{"formula": "BaCrS2", "sg": "P4/nmm", "case": "(100) surface, 9.1 Å film", "xc": "DFT-PBEsol", "vacuum work function [eV]": 3.32}
{"formula": "Hf2Zr2S5Te3", "sg": "Pm", "case": "sheet, 2 layers", "xc": "r²SCAN+D3(BJ)", "remark": "doubtful", "vacuum work function [eV]": 5.11}
{"formula": "NiVGe", "sg": "P2_1/m", "case": "(001) facet, film 13.4 angstroms in thickness", "xc": "DFT-r2SCAN", "vacuum work function [eV]": 4.49}
{"formula": "BiRh2La2", "sg": "P4/mbm", "case": "(100) facet, film 3.8 angstroms in thickness", "xc": "HLE17", "vacuum work function [eV]": 2.71}
{"formula": "Cu2Ni", "sg": "P-3m1", "case": "(10-11) facet, film 10.2 angstroms in thickness", "xc": "DFT-HSE06", "vacuum work function [eV]": 4.73}
{"formula": "SnLaSe", "sg": "I4/mmm", "case": "(100) facet, film 6.3 angstroms in thickness", "xc": "DFT (LDA)", "vacuum work function [eV]": 4.12}
{"formula": "InTi2", "sg": "Cmcm", "case": "(001) facet, film 12.0 angstroms in thickness", "xc": "DFT-HSE06", "vacuum work function [eV]": 4.39}
{"formula": "Al", "sg": "R-3m", "case": "(10-10) surface, 10.7 Å film", "experimental value": "Al (phase not stated): work function = 4.25 eV (average of many determinations)", "xc": "DFT-PBEsol", "vacuum work function [eV]": 4.21}
{"formula": "dimolybdenum carbide", "sg": "Pbcn", "case": "(110) facet, film 3.7 angstroms in thickness", "experimental value": "Mo2C (phase not stated): work function = 4.74 eV", "xc": "DFT-r2SCAN", "vacuum work function [eV]": 3.50}
{"formula": "IrSrSi", "sg": "P4/nmm", "case": "(100) facet, film 8.2 angstroms in thickness", "xc": "DFT-PBEsol", "vacuum work function [eV]": 3.18}
{"formula": "NiMgSi", "sg": "P4/nmm", "case": "(100) facet, film 3.8 angstroms in thickness", "xc": "DFT (LDA)", "remark": "doubtful", "vacuum work function [eV]": 4.46}
{"formula": "CoAsS", "sg": "Pmn21", "case": "(010) surface, 18.1 Å film", "xc": "vdW-DF2", "vacuum work function [eV]": 4.63}
{"formula": "CaPd2Sn", "sg": "Pmmn", "case": "(010) surface, 10.2 Å film", "xc": "r²SCAN+D3(BJ)", "vacuum work function [eV]": 3.92}
{"formula": "Al8Cu2Co3", "sg": "Cmmm", "case": "(110) facet, film 13.1 angstroms in thickness", "xc": "DFT (LDA)", "vacuum work function [eV]": 4.30}
{"formula": "CaIr2GaSi", "case": "(100) film, about 8 Å thick (on the ordered crystal's own axes)", "xc": "DFT-PBEsol", "vacuum work function [eV]": 4.22}
{"formula": "ZnPtSr2", "sg": "P2_1/m", "case": "(010) facet, film 6.6 angstroms in thickness", "xc": "DFT-PBEsol", "vacuum work function [eV]": 2.88}
{"formula": "ScCaSe2", "case": "(100)-oriented slab, ≈8-Å-thick layer, film plane {110} in the underlying cubic frame", "xc": "WC", "vacuum work function [eV]": 2.63}
{"formula": "Ti4Mo", "sg": "I4/m", "case": "(100) surface, 10.7 Å film", "xc": "HISS", "vacuum work function [eV]": 3.75}
{"formula": "Sn4Rh", "sg": "I4_1/acd", "case": "(001) facet, film 17.4 angstroms in thickness", "xc": "vdW-DF3-opt2", "vacuum work function [eV]": 4.55}
{"formula": "Al2CuPd6", "sg": "Fmmm", "case": "(001) facet, film 18.2 angstroms in thickness", "xc": "DFT (LDA)", "vacuum work function [eV]": 5.13}
{"formula": "AgPd4", "sg": "Immm", "case": "(010) facet, film 7.8 angstroms in thickness", "xc": "DFT-r2SCAN", "vacuum work function [eV]": 4.96}
{"formula": "Ir2Ta", "case": "(010)-oriented slab, with a thickness of about 12 Å", "xc": "MS-B86bl", "vacuum work function [eV]": 4.94}
{"formula": "Pd3RhSc4", "sg": "P4/mmm", "case": "(110) facet, film 4.5 angstroms in thickness", "xc": "r²SCAN+SOC", "vacuum work function [eV]": 3.48}
{"formula": "VW3", "sg": "Fm-3m", "case": "(110) surface, 8.8 Å film", "xc": "mBEEF", "vacuum work function [eV]": 4.82}